Simulation summary

- Al2PAsO8 (space group Cmmm): DFT-HSE06 calculated band gap 4.14 eV
- NbTaSr2F14 (space group Pm), biaxial ε∥ = -1.5%, (001) plane: GLLB-SC calculated band gap 8.33 eV